Task: estimate the r2SCAN result for V_O in a-In-Si-O (In:Si = 14:1) (remark: a learned potential made the glass; probably too shallow; leaves out levels buried in the valence band; some of its traps are shallow in r2SCAN, and may ionise in a larger cell).
Answer: SD over sites of the filled KS defect level, q = 0 0.33 eV